Task: estimate the transition-state theory on rev-vdW-DF2//r2SCAN+rVV10 result for the reaction O-H* + In(acac)3 → O-In(acac)2* + Hacac (first ligand exchange) on α-cristobalite SiO2(101) with 4.9 single silanols per nm² (1.63 nm² cell) (remark: r2SCAN+rVV10 missed its lab check on barriers; a higher saddle may lie on the way; the products lie above the transition state).
Answer: log10 of the rate constant of crossing the barrier in s⁻¹ (from the adsorbed state, 100 °C) 9.0, log10 of the rate constant of crossing the barrier in s⁻¹ (from the adsorbed state, 200 °C) 9.8, log10 of the rate constant of crossing the barrier in s⁻¹ (from the adsorbed state, 300 °C) 10.3 and log10 of the rate constant of crossing the barrier in s⁻¹ (from the adsorbed state, 400 °C) 10.7

Q: What does transition-state theory on HSE06-D3(BJ)//r2SCAN+rVV10 with a ωB97M-V cluster correction give for the reaction N-H* + Sn(iPr)(NMe2)3 → N-Sn(iPr)(NMe2)2* + HNMe2 (first ligand exchange) on β-Si3N4(0001) with respective NH2 and NH surface densities of 6.0 and 6.0 nm⁻² (1.50 nm² cell) (remark: r2SCAN+rVV10 missed its lab check on barriers)?
A: The log10 of the rate constant of crossing the barrier in s⁻¹ (from the adsorbed state, 100 °C) is -2.6, the log10 of the rate constant of crossing the barrier in s⁻¹ (from the adsorbed state, 200 °C) is 0.6, the log10 of the rate constant of crossing the barrier in s⁻¹ (from the adsorbed state, 300 °C) is 2.7 and the log10 of the rate constant of crossing the barrier in s⁻¹ (from the adsorbed state, 400 °C) is 4.1.